Calculated properties

CsCl-type TlBr (Pm-3m)
functional: SCAN
lattice parameter a: 3.976 Å
measured: a = 3.97 Å (cubic)